First-principles data

rutile titanium dioxide [P4_2/mnm, no. 136], Rh_{Ti} center, charge -1
functional: r2SCAN meta-GGA
remark: such values missed their lab check
initial-state O 1s binding-energy shift from the perfect crystal (mean over 6 atoms 2.0 Å from the defect's centre): 0.26 eV
initial-state O 1s binding-energy shift from the perfect crystal (mean over 4 atoms 3.5 Å from the defect's centre): 0.03 eV
initial-state O 1s binding-energy shift from the perfect crystal (one atom 3.6 Å from the defect's centre): 0.02 eV

monoclinic zirconia [P2_1/c, no. 14], C_{O}-Nb_{Zr} complex, charge -1, on the O site with 4 Zr at 2.15 to 2.27 Å
functional: r2SCAN meta-GGA
remark: such values missed their lab check
initial-state O 1s binding-energy shift from the perfect crystal (one atom 3.2 Å from the defect's centre, the higher in value of 2 sorts there): -0.17 eV
initial-state O 1s binding-energy shift from the perfect crystal (one atom 3.4 Å from the defect's centre, the lower in value of 2 sorts there): -0.26 eV
initial-state O 1s binding-energy shift from the perfect crystal (one atom 3.4 Å from the defect's centre, the higher in value of 2 sorts there): -0.18 eV
initial-state O 1s binding-energy shift from the perfect crystal (one atom 3.5 Å from the defect's centre): -0.18 eV
initial-state O 1s binding-energy shift from the perfect crystal (one atom 3.7 Å from the defect's centre): -0.20 eV
initial-state O 1s binding-energy shift from the perfect crystal (one atom 4.4 Å from the defect's centre): -0.24 eV

cubic Y2O3 [Ia-3], Si on Y's site next to a vacancy of Y, charge -2, on the Y site with 6 O at 2.25 to 2.33 Å
functional: r2SCAN meta-GGA
remark: such values missed their lab check
initial-state O 1s binding-energy shift from the perfect crystal (one atom 1.3 Å from the defect's centre): -0.50 eV
initial-state O 1s binding-energy shift from the perfect crystal (one atom 2.6 Å from the defect's centre): 0.39 eV
initial-state O 1s binding-energy shift from the perfect crystal (one atom 2.7 Å from the defect's centre): 0.38 eV
initial-state O 1s binding-energy shift from the perfect crystal (one atom 2.8 Å from the defect's centre): -1.22 eV
initial-state O 1s binding-energy shift from the perfect crystal (one atom 3.2 Å from the defect's centre, the lower in value of 2 sorts there): -1.26 eV
initial-state O 1s binding-energy shift from the perfect crystal (one atom 3.2 Å from the defect's centre, the higher in value of 2 sorts there): -1.09 eV

B1 magnesium oxide, B_{Mg}-V_{O} complex, charge +3
functional: r2SCAN meta-GGA
remark: such values missed their lab check
initial-state O 1s binding-energy shift from the perfect crystal (mean over 2 atoms 1.7 Å from the defect's centre): 3.05 eV
initial-state O 1s binding-energy shift from the perfect crystal (mean over 2 atoms 2.6 Å from the defect's centre, the lower in value of 2 sorts there): 0.41 eV
initial-state O 1s binding-energy shift from the perfect crystal (one atom 2.6 Å from the defect's centre, the higher in value of 2 sorts there): 2.87 eV
initial-state O 1s binding-energy shift from the perfect crystal (one atom 2.8 Å from the defect's centre): 1.49 eV
initial-state O 1s binding-energy shift from the perfect crystal (one atom 3.2 Å from the defect's centre): 1.32 eV
initial-state O 1s binding-energy shift from the perfect crystal (one atom 3.9 Å from the defect's centre): 1.20 eV